Computed values

Formula	Space group	Method	Net magnetic moment [μB per atom]
trigonal Mn4O12Sr3	P-3m1	r2SCAN+U	0.11
trigonal Ca9In3N2	P-3m1	r2SCAN	0.00
cubic Cl15RuZr6	Im-3m	r2SCAN+rVV10	0.04
hexagonal Cu3Ni3Zn	P6_3/m	r2SCAN	0.00
tetragonal Co2PtY5	I4/mcm	r2SCAN	0.00
tetragonal O6RuSbSn	P4_2nm	r2SCAN	0.00
tetragonal Br6CrRb2Sn	I4/mmm	r2SCAN+U+rVV10	0.00
trigonal BrGdSi	P-3m1	r2SCAN+rVV10	0.00
Rb3InPu3S8	R-3m	r2SCAN+rVV10	0.93
triclinic AgCuNp2O8	P-1	r2SCAN	0.00
Rb2ZnF6	Fm-3m	r2SCAN	0.00
orthorhombic cobalt(II) metasilicate (CoSiO3)	Pbca	r2SCAN+U	0.00